* tetragonal Ru₂Ge₃, tungsten substitutional on ruthenium (site 1 of 3), 1 in 16: r2SCAN+D3(BJ)-ATM (remark: doubtful: it includes the strain energy of another functional's geometry) substitution energy 2.68 eV
* WV2O6 (P42/mnm), Mn substituting for W, 1 in 4: r2SCAN+rVV10 substitution energy 0.61 eV
* TiRu4Ge3 (I4/mmm), Mn substituting for Ti, 1 in 4: MACE-MPA-0 (machine-learned potential) substitution energy 1.36 eV
* geikielite (MgTiO3) (R-3), C substituting for O, 1 in 24: MACE-MPA-0 (machine-learned potential) substitution energy 8.50 eV
* Y₄AsSb₃ (Cmmm), silicon substitutional on arsenic, 1 in 4: PET-OMAD-S (machine-learned potential) substitution energy 1.94 eV
* MnFeAl₂ (I4̄m2), germanium substitutional on aluminum (site 2 of 2), 1 in 18: DFT-r2SCAN substitution energy 0.53 eV
* Ba₂VS₄ (I4/mmm), niobium substitutional on vanadium, 1 in 5: PET-OMat-S (machine-learned potential) substitution energy -0.98 eV
* TiNb3CN3 (Pm-3m), Si substituting for C, 1 in 4: DFT-PBEsol substitution energy 4.14 eV
* CaCoSi (P4/nmm), rhodium substitutional on cobalt, 1 in 8: WC (remark: doubtful: it includes the strain energy of another functional's geometry) substitution energy -0.81 eV
* Si₂Te₂I (P1̄), phosphorus substitutional on silicon (next to 1 Si and 3 Te), 1 in 12: rVV10 substitution energy 1.00 eV
* NaAg₃ZrSe₄ (P4̄3m), lead substitutional on sodium, 1 in 4: DFT-r2SCAN substitution energy 3.17 eV
* Si4Ge3Sn (C2), Pb substituting for Sn, 1 in 6: DFT (LDA) substitution energy 0.84 eV
* BaZn₃P₃ (Pm3̄n), indium substitutional on zinc, 1 in 12: BEEF-vdW (remark: doubtful: it includes the strain energy of another functional's geometry) substitution energy 0.29 eV
* Na₄MgGe₂Se₆ (C2), lithium substitutional on sodium (site 4 of 4), 1 in 8: MS-PBEl (remark: doubtful: it includes the strain energy of another functional's geometry) substitution energy 0.13 eV
* pyrite-type palladium diselenide, sodium substitutional on palladium, 1 in 8: PET-OMat-S (machine-learned potential) substitution energy -0.77 eV
* Sc2S3 (Fddd), Co substituting for Sc (site 2 of 2), 1 in 16: DFT-HSE06 substitution energy 5.64 eV
* B11 TiAu (P4/nmm), hafnium substitutional on gold, 1 in 16: DFT-r2SCAN substitution energy 1.61 eV
* In₂Ga₂PAs₃ (P4̄m2), lead substitutional on gallium, 1 in 8: DFT-PBEsol (remark: doubtful) substitution energy 1.41 eV
* SrAg₂GaGe (I4mm), lead substitutional on silver, 1 in 10: vdW-DF3-opt1 (remark: doubtful: it includes the strain energy of another functional's geometry) substitution energy 0.24 eV
* Ti₅Ta₃C₄ (Cm), nitrogen substitutional on carbon (next to 2 Ta and 4 Ti), 1 in 8: DFT-HSE06 (remark: doubtful: it includes the strain energy of another functional's geometry) substitution energy -1.29 eV
* Y₃Sc₂InN₆ (Cm), lanthanum substitutional on yttrium (site 2 of 3), 1 in 6: PET-OMat-S+D3(BJ) (machine-learned potential) substitution energy 1.54 eV
* GaAlO₂ (R3̄m), nitrogen substitutional on oxygen, 1 in 14: MS1 (remark: doubtful: it includes the strain energy of another functional's geometry) substitution energy 4.61 eV
* CdHg₂Te₃ (Pm), zinc substitutional on cadmium (site 1 of 2), 1 in 4: SOGGA substitution energy 0.04 eV
* SrCa₅Mg₄ (P4/mmm), zirconium substitutional on calcium (site 2 of 3), 1 in 20: DFT-HSE06 (remark: doubtful: it includes the strain energy of another functional's geometry) substitution energy 1.60 eV